First-principles data

Cu2Pd (I4/mmm, tetragonal) / optB88-vdW / near-Fermi-level density of states (DOS, window half-width ≈ 0.2 eV) 0.266 states/eV per atom / average band velocity magnitude at EF 8.739 10⁵ m/s